Computed values

- bare W(110) versus amorphous Si3N4 with 4.3 NH2 and 4.3 NH per nm², initial uptake of dicarbonyl(methylcyclopentadienyl)(nitrosyl)molybdenum after the inhibitor aniline (100 Pa; a layer with a one-molecule gap in each cell wherever it stays), P_prec = 10 Pa: transition-state theory on rev-vdW-DF2//r2SCAN+rVV10 (no better than guessing on published processes) (remark: this method missed its lab check on sticking probabilities; first steps on ideal surfaces, not a film's selectivity; one patch of a glass that a learned potential made; the slab has a lower form; this approach missed its lab check on selectivity; uptake on W(110) may be too high) log10 of the uptake rate on W(110) over that on Si3N4 (150 °C) 12.9, log10 of the uptake rate on W(110) over that on Si3N4 (250 °C) 11.5, log10 of the uptake rate on W(110) over that on Si3N4 (350 °C) 10.5